Simulation summary

1. BaLaAuSi3 (Fmmm): r2SCAN 5d orbital population per Au atom (occupied states) 9.6, gold 5d band centre (filled states only, Fermi level at zero) -5.45 eV, 3p orbital population per Si atom (occupied states) 3.1, silicon 3p band centre (filled states only, Fermi level at zero) -3.30 eV
2. BaSc$_4$Zn$_5$ intermetallic (P4/mmm): r2SCAN interband contribution to ε$_2$ at 0.5 eV 45, interband contribution to ε$_2$ at 0.75 eV 24, interband contribution to ε$_2$ at 1 eV 17, interband contribution to ε$_2$ at 1.25 eV 17, interband contribution to ε$_2$ at 1.5 eV 20, interband contribution to ε$_2$ at 2 eV 16
3. NpPtPH (P3m1): r2SCAN phosphorus 3p band centre (filled states only, Fermi level at zero) -3.85 eV, 1s orbital population per H atom (occupied states) 1.0, hydrogen 1s band centre (filled states only, Fermi level at zero) -6.47 eV
4. strontium calcium zinc silicide SrCaZn$_2$Si$_2$ (P$\bar{3}$m1): r2SCAN position of the reflectivity dip 390 nm, dip reflectivity R$_{dip}$ 35 %
5. cadmium technetium bromide Cd$_2$TcBr$_8$ (C2/m): r²SCAN+rVV10 in-plane electron mass 24 m₀, electron density-of-states effective mass 11 m₀, effective density of states at the conduction band edge at 300 K 8.9e+20 cm⁻³, separation between the lowest conduction band and the next one of the same spin 0.00 eV, hole effective mass 3.0 m₀, in-plane hole effective mass m*$_h$,∥ 8.6 m₀
6. scandium magnesium rhodium phosphide ScMg$_2$Rh$_5$P$_2$ (P4/mbm): r2SCAN Drude plasma frequency 3.76 eV, rms electron group velocity at E$_F$ 5.07 ×10⁵ m/s, figure of merit ρ$_{0λ}$ 19.0 ×10⁻¹⁶ Ω m², lowest free-carrier plasma energy 1.98 eV, highest plasma frequency ω$_p$ in any direction 5.88 eV, resistivity scaling figure of merit ρλ for the best axis 8.48 ×10⁻¹⁶ Ω m²
7. erbium gold antimonide Er$_5$Au$_2$Sb (I4/mcm): r2SCAN ⟨V$_{Bader}$⟩(Er) 19.1 Å^3, ⟨V$_{Bader}$⟩(Au) 32.8 Å^3, ⟨V$_{Bader}$⟩(Sb) 40.7 Å^3
8. Mg2MnGaN4 (Pmn21): r2SCAN electron effective mass m* 1.10 m₀
9. orthorhombic perovskite PrRuO$_3$: r2SCAN 5d orbital population per Pr atom (occupied states) 1.2, praseodymium 5d band centre (filled states only, valence band top at zero) -4.98 eV, 4d orbital population per Ru atom (occupied states) 6.3, ruthenium 4d band centre (filled states only, valence band top at zero) -2.74 eV, 2p orbital population per O atom (occupied states) 4.9, oxygen 2p band centre (filled states only, valence band top at zero) -4.66 eV
10. C$_4$H$_4$O$_4$Pb (P2$_1$/c): r²SCAN+rVV10 hole DOS mass m$_{dh}$ 3.5 m₀, hole effective density of states (Nv) at 300 K 1.6e+20 cm⁻³, splitting of the top two valence bands 0.00 eV
11. La$_3$Ni$_2$Ru intermetallic (P4/mmm): r2SCAN principal component of the electric field gradient at the nickel site -0.20 ×10²¹ V/m², Ni quadrupolar asymmetry parameter η$_Q$ 0.00, absolute value of the nuclear quadrupole coupling constant of nickel 0.800 MHz, highest ν$_{NQR}$(Ni) 0.400 MHz, principal component of the electric field gradient at the ruthenium site 3.00 ×10²¹ V/m², Ru quadrupolar asymmetry parameter η$_Q$ 0.00
12. Fe$_2$V$_3$Sb(PO$_4$)$_6$ (P1): r²SCAN+U 3d orbital population per Fe atom (occupied states) 6.1, iron 3d band centre (filled states only, valence band top at zero) -4.04 eV, 3d orbital population per V atom (occupied states) 3.0, vanadium 3d band centre (filled states only, valence band top at zero) -2.39 eV, 5s orbital population per Sb atom (occupied states) 0.7, antimony 5s band centre (filled states only, valence band top at zero) -12.14 eV